Calculated properties

hybrid DFT (HSE06) predicts that Mo substituting for Cr in SrMnCr2O8 [P-3] (1 in 6) (remark: not the ground state) has a calculated largest gap near EF of 2.372 eV, a calculated gap between the highest occupied and lowest unoccupied levels of 2.372 eV, a net spin magnetization integrated over the cell of 15 Bohr magnetons and a maximum local spin moment of 4.230 Bohr magnetons.

optPBE-vdW gives L12 PtNi3 an electronic density of states near the Fermi level (within about 0.4 eV) of 1.537 states/eV per atom, a spin polarization near the Fermi level of -45.71 % and a maximum local spin moment of 0.651 Bohr magnetons.

PBEsol+D3 gives the (11-20) surface of MgCd2S2Te [P3m1] (4.2 Å film) a calculated lowest direct band-gap energy E_dir of 2.736 eV.

rSCAN predicts that L12 scandium trialuminide has an electronic density of states near the Fermi level (within about 0.4 eV) of 0.297 states/eV per atom.

DFT-PBEsol predicts that K2PtSb2 [Cmcm, no. 63] has an E_form of -0.43 eV/atom.

rVV10 gives a neutral vacancy on the Nb sublattice in NbW3S6Se2 [P3m1, no. 156] (supercell of 48 atoms) an electronic density of states near the Fermi level (within about 0.4 eV) of 0.165 states/eV per atom.

rVV10 gives a neutral Nb vacancy (13-fold site) in Nb2Te [P4/nmm] (24-atom cell, Te-rich) a ΔEf of 1.19 eV.

r2SCAN+SOC gives the MAX-phase V2GaC (10-10) surface (12.6 Å thick film) (remark: doubtful: it includes the strain energy of another functional's geometry) an E_surf of 3.10 J m-2.

rev-vdW-DF2 gives W substituting for Zr in ZrTiSe4 [P2/m] (1 in 4) an electronic density of states near the Fermi level (within about 0.4 eV) of 0.435 states/eV per atom.

DFT (r2SCAN) predicts that the Ag8Ge (1 0 0) surface [I4/mmm, no. 139] (8.6 Å thick film) has an average nearest-neighbor distance of 2.800 Å, a slab thickness between the outermost nuclei of 7.076 Å and a shortest nearest-neighbor distance of 2.730 Å.

OFR2 predicts that Sb substituting for Ir in NiAs-type IrSn [P63/mmc] (16.7% Sb) has an electronic density of states near the Fermi level (within about 0.4 eV) of 0.495 states/eV per atom.

mBEEF gives HfTaC2 [P3m1, no. 156] an electronic density of states near the Fermi level (within about 0.4 eV) of 0.235 states/eV per atom.